Calculated properties

With DFT (r2SCAN), we obtain for Pb2Sn2HgS5 [Cm] an electron effective mass of 0.31 m_e. With DFT-PBEsol, we obtain for TaNb2Co8Al [R3m] (uniaxial strain ∥ [0001]: -0.5%) a lattice constant a of 4.672 Å, a lattice constant c of 22.75 Å, a density of 10.02 g/cm³, a mean distance to the nearest neighbour of 2.438 Å, a shortest distance from Al to its first shell of neighbours of 2.684 Å and a longest distance from Al to its first shell of neighbours of 2.832 Å. Calculations on MnAu9Ni2 [P4/mmm] with PET-OMat-S (machine-learned potential) yield a volume of 16.5 Å³/atom. With hybrid DFT (HSE06), we obtain for rhombohedral KNbO3 [R3m] (+0.75% shear strain between [11-20] and [1-100]) an electron effective mass of 0.81 m_e. Calculations on Ca2Y3LuO8 [Cm] with hybrid DFT (HSE06) yield a theoretical smallest direct gap of 4.835 eV. Calculations on palmierite-type Ba3P2O8 with TASK yield a theoretical band gap of 7.20 eV. With hybrid DFT (HSE06), we obtain for Ba2CoPtN [P4/mmm] (remark: not the ground state; doubtful) an elastic constant C33 of 248.9 GPa, an elastic constant C44 of 13.70 GPa, a Poisson's ratio (Hill average) of 0.320, a longitudinal speed of sound in a polycrystal of 3.710 km/s, a transverse speed of sound in a polycrystal of 1.908 km/s and an elastic Debye temperature of 225.2 K. Calculations on V7Mo2 [C2/m] (P = 4 GPa) with DFT (r2SCAN) yield a theoretical band gap of 0.00 eV. With rev-vdW-DF2, we obtain for YPt3Ge [P4mm] a lowest optical phonon at the zone centre (negative if imaginary) of 83.37 cm⁻¹. Calculations on InGa2TeSe2 [P3m1] (ε_biax = -1% in the (0001) plane) with mBEEF yield a theoretical band gap of 0.88 eV. With hybrid DFT (HSE06), we obtain for HfSnMgN [Cmcm] (lattice fixed to that of HfSnZnN) a density of states within about 0.2 eV of the Fermi level of 0.269 states/eV per atom. Calculations on Cd6S2Se3Te [Pm] (under uniaxial strain of +1.6% in the [001] direction, other dimensions fixed) with PBEsol+D3 yield an electron effective mass of 0.06 m_e. Calculations on C18H10F2N2O4 [P-1] (P = 3 GPa) with rVV10 yield a theoretical band gap of 0.00 eV. With DFT-PBEsol, we obtain for CdGaBiTe [R3m] a volume of 32.9 Å³/atom. Calculations on NaLi2AgI4 [I-42m] with PET-MAD-S 1.6+D3(BJ) (machine-learned potential) yield a volume of 34.8 Å³/atom. Calculations on Na2H4InO4I [P4/nmm] with SCAN yield an electron effective mass of 0.39 m_e.